TASK run on AlGaBP₃ [C222₁, #20] finished: directional harmonic mean hole mass ⟨1/mh*⟩⁻¹ = 0.318 m_0
LDA run on beta-strontium carbodiimide [R-3m, #166], at 8 GPa finished: directional harmonic mean hole mass ⟨1/mh*⟩⁻¹ = 0.777 m_0
r²SCAN run on IrCuGeS₄ [Imma, #74] finished: directional harmonic mean hole mass ⟨1/mh*⟩⁻¹ = 0.572 m_0
r²SCAN run on AgCsSe [P4/nmm, #129] (remark: doubtful) finished: directional harmonic mean hole mass ⟨1/mh*⟩⁻¹ = 0.731 m_0